First-principles data

formula & symmetry & theory & remark & result \\
\hline
CaBi2O5 & Cmcm & HSE06 + SOC & - & undoped Seebeck coefficient α at 300 K (scattering rate ∝ DOS) 6 μV/K; undoped Seebeck coefficient α at 600 K (scattering rate ∝ DOS) 6 μV/K; undoped Seebeck coefficient α at 900 K (scattering rate ∝ DOS) 5 μV/K \\
iridium disulphide & Pnma, orthorhombic & HSE06 + SOC & - & undoped Seebeck coefficient α at 900 K (scattering rate ∝ DOS) -96 μV/K \\
half-Heusler FeTiTe & - & HSE06 + SOC & - & undoped Seebeck coefficient α at 900 K (scattering rate ∝ DOS) 798 μV/K \\
B$_{6}$C & R$\bar{3}$m, rhombohedral & HSE06 + SOC & - & undoped Seebeck coefficient α at 300 K (scattering rate ∝ DOS) -268 μV/K; undoped Seebeck coefficient α at 600 K (scattering rate ∝ DOS) -173 μV/K; undoped Seebeck coefficient α at 900 K (scattering rate ∝ DOS) -139 μV/K \\
YbPo & Fm$\bar{3}$m, cubic & HSE06 + SOC & - & undoped Seebeck coefficient α at 300 K (scattering rate ∝ DOS) 280 μV/K; undoped Seebeck coefficient α at 600 K (scattering rate ∝ DOS) 121 μV/K; undoped Seebeck coefficient α at 900 K (scattering rate ∝ DOS) 44 μV/K \\
Sr$_{3}$GaP$_{3}$ (strontium gallium phosphide) & Cmce, orthorhombic & HSE06 + SOC & - & undoped Seebeck coefficient α at 600 K (scattering rate ∝ DOS) -875 μV/K \\
SiAs$_{4}$Te$_{7}$ & P$\bar{3}$m1, trigonal & r²SCAN + SOC & The undoped crystal's own electrons and holes change the coefficient by 10 μV/K or more up to 10¹⁹ per cm³ at 300 K, up to 10²⁰ at 600 K and up to 10²⁰ at 900 K, and the second set's often at heavier doping and lower temperature too. Those values, of which some even have their sign reversed, hang on the gap, and on giving electrons and holes the same relaxation time. r2SCAN usually makes a gap too narrow. HSE06 gives these bands a gap of 0.17 eV & undoped Seebeck coefficient α at 300 K (scattering rate ∝ DOS) -31 μV/K; undoped Seebeck coefficient α at 600 K (scattering rate ∝ DOS) -19 μV/K; undoped Seebeck coefficient α at 900 K (scattering rate ∝ DOS) -26 μV/K \\
Ti$_{3}$O$_{3}$N$_{2}$ & Cm, monoclinic & r²SCAN + SOC & - & undoped Seebeck coefficient α at 900 K (scattering rate ∝ DOS) -982 μV/K \\